First-principles data

rhombohedral PtTe (space group R3m); HSE06 hybrid DFT; formation energy -0.4 eV/atom
cubic VIr (space group Pm3̄m); PET-OMat-S (machine-learned potential); formation energy -0.2 eV/atom